- monoclinic HfO2 (P21/c), vacancy of O next to a vacancy of O, in its lowest form at each charge: r²SCAN (remark: the pair may not be bound; its two charges lie on unlike sites or axes; not checked against measurements) transition level ε(+3/+2) measured from the VBM 2.75 eV, ∂(ε(+3/+2) − E_VBM)/∂P -3 meV/GPa, ∂(E_CBM − ε(+3/+2))/∂P 8 meV/GPa
- NbBr5* + SiCl3* → NbBr4* + SiBrCl3* step on the (10-12) surface of NbSi2 with Si termination: rev-vdW-DF2 (remark: this method puts whole depositions too far uphill) ΔE_rxn (species adsorbed separately) 0.36 eV
- elementary step CCHCHCC* + * → CHCC* + CHC* on Mo(111): r²SCAN+rVV10//rev-vdW-DF2 (remark: the same calculation in rev-vdW-DF2 missed its lab check; a much lower path may exist) activation barrier relative to the adsorbed reactant 1.13 eV
- reaction Rh(cod)* + O* → Rh(cyclo[CCH2CH2CHCHCH2CH2CH])* + OH* on Rh(211), cod: 1,5-cyclooctadiene: RPBE//rev-vdW-DF2 activation barrier with respect to the separately adsorbed reactants 1.38 eV